{"compound": "RhOsO4", "space_group": "Cmmm", "method": "r2SCAN", "remark": "With all its spins parallel, the crystal lies 7.7 meV per spin above this order in r2SCAN, which is far less than in the model. So its spins don't follow the model, and none of these values can be relied on", "TCW [K]": -55}